Simulation summary

formula, space group, functional, G_VRH [GPa], modulus of elasticity (Hill average) [GPa], maximum zone-centre phonon frequency ω_max of the modelled cell [cm-1], ΔE_mix vs. I-42m AgHg2InS4 and I-42m AgHg2InSe4 [meV atom⁻¹], VRH Poisson's ratio, polycrystalline P-wave velocity [km/s]
AgHg2InSe3S, "Cm, no. 8", PBEsol, 14.72, 40.46, 282.5, 1.550, 0.374, 3.272